Task: estimate the PET-OMat-S (machine-learned potential) result for Nb2W3S2Se8 [P3m1] (remark: doubtful: it includes the strain energy of another functional's geometry).
Answer: formation energy per atom -0.52 eV per atom

Task: estimate the r2SCAN result for ZnAl2B6 [P6/mmm] (P6/mmm order with 42% unlike pairs).
Answer: formation energy per atom 0.04 eV per atom

Q: What does SCAN give for Sr2B2SiO7 [P-421m] (remark: doubtful: it includes the strain energy of another functional's geometry)?
A: The formation energy per atom is -3.09 eV per atom.

Task: estimate the r2SCAN result for Mg$_{3}$WN$_{4}$ (magnesium tungsten nitride) [I-42m].
Answer: formation energy per atom -1.04 eV per atom

Task: estimate the PBEsol result for zeta-Fe$_{2}$N (remark: doubtful).
Answer: formation energy per atom -0.20 eV per atom
In experiments on Fe2N (Pbcn), the formation enthalpy is -0.9 kcal/mol (ζ orthorhombic).

Q: What does BEEF-vdW give for Zr2TiRh3 [Immm] (remark: doubtful: it includes the strain energy of another functional's geometry)?
A: The formation energy per atom is -0.80 eV per atom.

Q: What does mBEEF give for Nb$_{8}$Si (niobium silicide) [I4/mmm]?
A: The formation energy per atom is -0.10 eV per atom.

Task: estimate the PBEsol result for HfTiV$_{2}$N$_{4}$ (hafnium titanium vanadium nitride) [Pmm2].
Answer: formation energy per atom -1.55 eV per atom

Task: estimate the PET-OMat-S (machine-learned potential) result for Lu$_{2}$SnSe (lutetium tin selenide) [R-3m].
Answer: formation energy per atom -1.10 eV per atom

Q: What does r2SCAN give for Ag$_{2}$B$_{2}$S$_{3}$Se [P1] (P1 ordering, 42% unlike pairs)?
A: The formation energy per atom is -0.28 eV per atom.

Task: estimate the r2SCAN result for monoclinic Cd₂Cl₁₂KRbSb₂ [C2].
Answer: formation energy per atom -1.40 eV per atom

Q: What does PBEsol+D3(BJ) give for SnS2 [Fd-3m] (remark: doubtful: it includes the strain energy of another functional's geometry)?
A: The formation energy per atom is -0.57 eV per atom.
Measurements on SnS2 (P-3m1) find a formation enthalpy of -167 kJ/mol (298 K).

Q: What does PBEsol give for Ca$_{3}$SeO$_{6}$ [R-3]?
A: The formation energy per atom is -2.24 eV per atom.

Q: What does r²SCAN+D3(BJ) give for In$_{2}$Al$_{3}$P$_{2}$Sb$_{3}$ [Cm] (remark: doubtful: it includes the strain energy of another functional's geometry)?
A: The formation energy per atom is -0.31 eV per atom.

Q: What does SevenNet-0 (machine-learned potential) give for hexagonal SnMn$_{3}$ [P6$_{3}$/mmc]?
A: The formation energy per atom is 0.16 eV per atom.

Task: estimate the PBEsol result for MgCdBe$_{2}$Se$_{4}$ (magnesium cadmium beryllium selenide) [P3m1].
Answer: formation energy per atom -0.74 eV per atom